Simulation summary

Measurements on CdSe (phase not stated) find an ionisation energy of 6.62 eV (photothreshold). HISS predicts that a (100)-oriented CdSe surface [Pmmn, No. 59] (thickness t = 8.6 Å) has an ionisation energy of 6.66 eV.

optB88-vdW predicts that a (11-20)-oriented Al4NP3 surface [R3m, No. 160] (thickness t = 5.5 Å) has an ionisation energy of 5.51 eV.

hybrid DFT (HSE06) predicts that a (10-10) slab of Na3Sr3Sb2Bi (around 14 Å in thickness, indices relative to the ordered structure's axes) has an ionisation energy of 3.01 eV.

r2SCAN+rVV10+SOC gives a free-standing 2D crystal of Ge4SSe2Te [Pm, No. 6] (2-layer slab) (remark: doubtful) an ionisation energy of 4.76 eV.